| Formula | System | Functional | Remark | Result |
|---|---|---|---|---|
| a-In–Ga–Zn–O with cation ratio In:Ga:Zn = 3:1:1 | Zn atom (bonded to 5 O at 1.92 to 2.28 Å), defect-free, melt-quenched sample 1 | LAK on r2SCAN geometries | such values missed their lab check; a learned potential made the glass | ⁶⁷Zn quadrupole coupling constant (C_Q) -21.6 MHz |
| adsorbate-free Cu (111) facet | I atom (in ISi; bonded to Si) of reacted SiI4 (split into ISi (on Cu) and 3 × I (on Cu)), coverage = 1.14/nm2 | PBEsol ΔSCF on r2SCAN+rVV10 geometries | its lab check passed, but had no case like this; other products may be lower; a charge-transfer final state, so the main line may lie higher | I 3d5/2 binding energy (referenced to the Fermi level, calibrated to one measured line) 619.61 eV |
| fluorine-covered rutile GeO2(110) slab with 5.6 atop and 5.6 bridge-site F atoms per nm² | etch step *GeF + *O + HF(g) + H2O(g) → *GeF-F + *O-H + H2O(g) (HF splitting its H-F bond over GeF and O, with H2O as the proton's relay), 1.07 nm² slab cell | r2SCAN+rVV10 | not checked against measurements; sensitive to the slab's thickness | E_coads of both molecules before reaction (negative if bound) -0.95 eV |
| the gas-phase reaction Ca(OiPr)2 → Ca(OH)(OiPr) + propene | - | r2SCAN-D4//PBE0-D3(BJ) | not checked against measurements | one-step activation enthalpy at 298 K 258.0 kJ mol⁻¹ |
| surface reaction CH3NC(CH3)NCH2_ads → CH3CNCH3_ads + CH2N_ads at the Al/Sc-terminated (111) surface of Al3Sc | - | RPBE//rev-vdW-DF2 | not checked against measurements | reaction energy for separately adsorbed reactants and products -0.06 eV |
| melt-quenched amorphous InGaZnO4 (quench rate 3 K/ps) | In atom (bonded to 6 O and 1 H; to 6 O without the defect; 1.98 Å from the defect) at interstitial H (charge -1; as H on metal; nearest metals Zn at 1.8 Å, In at 2.0 Å, Zn at 2.1 Å, Ga at 3.1 Å and Ga at 3.4 Å) | r2SCAN | not checked against measurements; a learned potential made the glass; usually not the lowest form at this charge; includes a lasting rearrangement of the glass; without the cell's charged background, about 0.2 eV higher per unit of positive charge; with the core hole its sign may differ | initial-state ΔBE(In 1s) vs. the In mean in the defect-free film 0.37 eV; initial-state In 1s core-level binding energy shift relative to the same atom in the defect-free structure 0.14 eV |
| N-adatom 2×2 surface of AlN(0001), covered with H | reaction SiH4(g) + H* → SiH3* + H2(g) (exchange with a surface group; the molecule's H atom bonds to the surface group's H atom, and the rest of the molecule stays on the surface) at a surface N adatom, in-plane supercell area 1.00 nm² | rev-vdW-DF2//r2SCAN+rVV10 | not checked against measurements | activation energy with respect to the adsorbed reactant 2.57 eV; E_TS − E(separated reactants) 2.34 eV; maximum uphill energy along the full pathway through desorption, from any state to any later one 2.57 eV |
| gaseous germanium tetrabromide (GeBr4) | Br atom (bonded to Ge; one of 4 alike), isolated molecule | HSE06 ΔSCF on r2SCAN+rVV10 geometries | - | vacuum-referenced Br 3d5/2 core-level binding energy calibrated against one experimental peak 76.41 eV; Br 3d5/2 XPS chemical shift referenced to the Br atom bonded to H in the free HBr molecule -0.95 eV |
| wurtzite gallium mononitride | interstitial H atom complexed with a Sc-for-Ga substitution (H_{i}–Sc_{Ga}), charge -1, Cs symmetry, local vibrational mode: the 2nd highest of 4 | PBEsol at r2SCAN's lattice | - | harmonic frequency ω 1315 cm-1 |
| gas-phase reaction Co(allyl)(CO)3 → Co(allyl)(CO)2 + CO | - | a collision-limit estimate on ωB97M-V//PBE0-D3(BJ) | not checked against measurements | log10 of an upper bound on the high-pressure rate constant in s⁻¹ at 200 °C 8.7; log10 of an upper bound on the high-pressure rate constant in s⁻¹ at 300 °C 10.3; log10 of an upper bound on the high-pressure rate constant in s⁻¹ at 400 °C 11.4 |
| Si0.5Ge0.5(100)-(2×1), with one H on each dimer atom | GeH4 adsorbed, 1.22 nm² cell | transition-state theory on optB88-vdW//r2SCAN+rVV10 | not checked against measurements; one random arrangement of the alloy | log10 of the molecular desorption rate constant in s⁻¹ at 150 °C 12.0; log10 of the molecular desorption rate constant in s⁻¹ at 250 °C 12.4; log10 of the molecular desorption rate constant in s⁻¹ at 350 °C 12.6; log10 of the molecular desorption rate constant in s⁻¹ at 450 °C 12.8 |
| amorphous WO3, OH coverage 4.1 nm⁻² (native WOx model) | reaction O-H* + RuCp2 → O-Ru(C5H5)* + CpH (RuCp2 = bis(cyclopentadienyl)ruthenium), 10 Pa gas pressure, 1.46 nm² cell | transition-state theory on r2SCAN+rVV10 | this method missed its lab check on sticking probabilities; an approximate top, which may be no true saddle; one patch of a glass that a learned potential made; other bonds change too; with estimated vibrations | log10 of the net rate per site in s⁻¹ at 150 °C, ignoring competing reactions -1.9; log10 of the net rate per site in s⁻¹ at 250 °C, ignoring competing reactions -1.5; log10 of the net rate per site in s⁻¹ at 350 °C, ignoring competing reactions -1.2; log10 of the net rate per site in s⁻¹ at 450 °C, ignoring competing reactions -1.0 |